{"formula": "4H-carborundum", "case": "Cl-P pair (Cl_C–P_Si), 4H polytype, charge -1, spin 1/2, on the hexagonal site of C and the quasi-cubic site of Si, about C1 symmetry, nucleus: Si with 4 C at 1.88 to 1.90 Å, 2.67 Å from the atom with the most spin", "xc": "PBEsol on HSE06 geometries", "local spin population from Voronoi analysis [electrons]": 0.058}
{"formula": "MgO", "sg": "Fm-3m", "case": "Sc on Mg's site next to interstitial H, in its lowest form at each charge", "xc": "r²SCAN", "remark": "not checked against measurements", "one third of the trace of the isotropic elastic dipole tensor, Tr(P)/3, in the 0 charge state (positive if the defect expands the lattice) [eV]": 11.7}
{"formula": "H-covered AlN(0001) surface", "case": "neutral P atom on N's site, H on three top atoms in four, 1.00 nm² cell", "xc": "RPBE//r²SCAN+rVV10", "remark": "r2SCAN+rVV10 missed its lab check", "segregation energy from the sixth atomic layer to the fourth atomic layer (negative if favourable) [eV]": -0.54}
{"formula": "SiH(CH₃)₃ + CH₃SH → SiH(CH₃)₂(SCH₃) + CH₄ (gas-phase protonolysis)", "xc": "ωB97M-V//ωB97X-D3(BJ)", "ΔH_rxn at 298 K [kJ/mol]": -61.4, "ΔGr at 1 bar and 100 °C [kJ/mol]": -56.9, "ΔGr at 1 bar and 200 °C [kJ/mol]": -55.2, "ΔGr at 1 bar and 300 °C [kJ/mol]": -53.3, "ΔGr at 1 bar and 400 °C [kJ/mol]": -51.2}